Simulation summary

We ran r2SCAN+rVV10 on a random solid solution of ZnSn₀.₂₅Si₀.₇₅As₂ (I4̄2d) and found that its mean nearest neighbour distances (Sn–As) is 2.58 Å and its mean nearest neighbour distances (Si–As) is 2.37 Å.
We ran DFT (r2SCAN) on a random solid solution of Ca₀.₄₉₂Mg₀.₅₀₈O (Fm3̄m) and found that its mean nearest neighbour distances (Ca–O) is 2.32 Å and its mean nearest neighbour distances (Mg–O) is 2.21 Å.
When a random solid solution of CuAl₀.₇₅Ga₀.₂₅Se₂ (I4̄2d) is calculated with DFT (r2SCAN), the mean nearest neighbour distances (Al–Se) is 2.41 Å and the mean nearest neighbour distances (Ga–Se) is 2.43 Å.
We ran DFT (r2SCAN) on a random solid solution of Co₀.₅Rh₁.₅MnAl (Fm3̄m) and found that its mean nearest neighbour distances (Co–Mn) is 2.52 Å, its mean nearest neighbour distances (Co–Al) is 2.55 Å, its mean nearest neighbour distances (Rh–Mn) is 2.59 Å and its mean nearest neighbour distances (Rh–Al) is 2.58 Å.
When a random solid solution of Y₀.₇₅Pr₀.₂₅VO₃ (Pnma) is calculated with r2SCAN+U, the mean nearest neighbour distances (Y–O) is 2.44 Å and the mean nearest neighbour distances (Pr–O) is 2.51 Å.
When a random solid solution of InP₀.₃₇₈Sb₀.₆₂₂ (F4̄3m) is calculated with r2SCAN+rVV10, the mean nearest neighbour distances (In–P) is 2.59 Å and the mean nearest neighbour distances (In–Sb) is 2.80 Å.
When a random solid solution of Pd₀.₂₅₄Ag₀.₇₄₆ (Fm3̄m) is calculated with DFT (r2SCAN), the mean nearest neighbour distances (Pd–Pd) is 2.85 Å, the mean nearest neighbour distances (Pd–Ag) is 2.85 Å and the mean nearest neighbour distances (Ag–Ag) is 2.87 Å.
When a random solid solution of Zr₀.₇₃₃Y₀.₂₆₇Si (Cmcm) is calculated with DFT (r2SCAN), the mean nearest neighbour distances (Zr–Si) is 2.83 Å and the mean nearest neighbour distances (Y–Si) is 2.89 Å.
When a random solid solution of Lu₀.₂Sc₁.₈Si₂O₇ (C2/m) is calculated with DFT (r2SCAN), the mean nearest neighbour distances (Lu–O) is 2.21 Å and the mean nearest neighbour distances (Sc–O) is 2.13 Å.
When a random alloy of Y0.5In0.5TaO4 (P2/c) is calculated with DFT (r2SCAN), the mean nearest neighbour distances (Y–O) is 2.27 Å and the mean nearest neighbour distances (In–O) is 2.19 Å.
When a random solid solution of In₀.₁₁₁Al₀.₈₈₉Sb (F4̄3m) is calculated with r2SCAN+rVV10, the mean nearest neighbour distances (In–Sb) is 2.80 Å and the mean nearest neighbour distances (Al–Sb) is 2.67 Å.
When a random solid solution of Cu₀.₂₅Ag₀.₇₅GaTe₂ (I4̄2d) is calculated with r2SCAN+rVV10, the mean nearest neighbour distances (Cu–Te) is 2.58 Å and the mean nearest neighbour distances (Ag–Te) is 2.76 Å.